Calculations on an O atom (bonded to 2 In, 1 Ga and 1 Zn; 3.43 Å from the defect) at an O vacancy (charge 0; the missing O was bonded to 2 In and 1 Ga; nearest metals In at 1.3 Å, In at 1.8 Å, Ga at 2.9 Å, Zn at 3.3 Å and Zn at 3.5 Å) in amorphous mixed oxide of indium, gallium and zinc in the atomic proportions 1:3:2 with HSE06 on r²SCAN geometries (remark: such values missed their lab check; a learned potential made the glass) yield a ¹⁷O C_Q of -2.88 MHz.

With r2SCAN, we obtain for an O atom (bonded to 3 Ga; 3.00 Å from the defect) at an O vacancy (charge +2; the missing O was bonded to 3 In and 1 Ga; nearest metals Ga at 1.8 Å, In at 2.1 Å, In at 2.1 Å, In at 2.6 Å and Ga at 3.8 Å) in amorphous indium gallium oxide with an atomic In:Ga ratio of 2:1 (remark: such values missed their lab check; a learned potential made the glass; includes a lasting rearrangement of the glass) a ¹⁷O C_Q of 5.89 MHz and an EFG asymmetry parameter η of 0.46.

Calculations on an O atom (bonded to 2 In and 1 Ga; 3.82 Å from the defect) at interstitial H (charge +1; as a hydroxyl; nearest metals Ga at 2.4 Å, In at 2.6 Å, In at 2.6 Å, In at 2.7 Å and In at 2.9 Å) in amorphous indium gallium oxide with an atomic In:Ga ratio of 1:1 with LAK on r²SCAN geometries (remark: such values missed their lab check; a learned potential made the glass) yield a ¹⁷O C_Q of 3.47 MHz.

Calculations on an O atom (bonded to 1 In, 1 Ga and 1 Zn; 2.86 Å from the defect) at an O vacancy with one H 4.2 Å away (charge -1; as H on metal; the missing O was bonded to 2 In and 1 Zn; the metals nearest to the vacant site are In at 1.6 Å, In at 1.8 Å, Zn at 2.2 Å, Zn at 2.6 Å and In at 3.4 Å) in amorphous InGaZnO4 of low density (5.24 g/cm³) with r2SCAN (remark: such values missed their lab check; a learned potential made the glass; metals trap two of the electrons, and in HSE06 such forms are almost never as stable as charge +1) yield a ¹⁷O C_Q of 4.88 MHz and an EFG asymmetry parameter η of 0.22.

With LAK on r²SCAN geometries, we obtain for an O atom (bonded to 3 In and 1 Zn; 2.97 Å from the defect) at an O vacancy (charge 0; the missing O was bonded to 2 In and 1 Ga; nearest metals In at 1.4 Å, Ga at 1.8 Å, In at 2.9 Å, In at 3.3 Å and Zn at 3.5 Å) in amorphous mixed oxide of indium, gallium and zinc in the atomic proportions 3:1:1 (remark: such values missed their lab check; a learned potential made the glass; includes a lasting rearrangement of the glass) a ¹⁷O C_Q of -3.49 MHz.

Calculations on an O atom (bonded to 1 In, 1 Ga and 2 Zn; 2.54 Å from the defect) at interstitial H (charge -1; as H on metal; nearest metals Zn at 1.7 Å, Zn at 1.7 Å, Zn at 2.6 Å, Zn at 2.7 Å and Zn at 3.0 Å) in amorphous In-Ga-Zn oxide (In:Ga:Zn = 2:1:3) with LAK on r²SCAN geometries (remark: such values missed their lab check; a learned potential made the glass; usually not the lowest form at this charge; includes a lasting rearrangement of the glass) yield a ¹⁷O C_Q of -2.60 MHz.

Calculations on an O atom (bonded to 2 In and 1 Zn; to 3 In and 1 Zn without the defect; 3.04 Å from the defect) at an O vacancy holding two H (charge 0; as two H on metals; the missing O was bonded to 3 In and 1 Ga; nearest metals Ga at 1.8 Å, In at 2.3 Å, In at 2.4 Å, In at 2.5 Å and In at 3.6 Å) in amorphous mixed oxide of indium, gallium and zinc in the atomic proportions 10:1:1 with r2SCAN (remark: such values missed their lab check; a learned potential made the glass; includes a lasting rearrangement of the glass) yield a ¹⁷O C_Q of 1.60 MHz and an EFG asymmetry parameter η of 0.73.

Calculations on an O atom (bonded to 3 Ga at 1.85 to 1.95 Å) in amorphous gallium zinc oxide with an atomic Ga:Zn ratio of 1:1 (defect-free, melt-quenched sample 7) with r²SCAN with semicore states (remark: such values missed their lab check; a learned potential made the glass) yield a ¹⁷O C_Q of 4.36 MHz.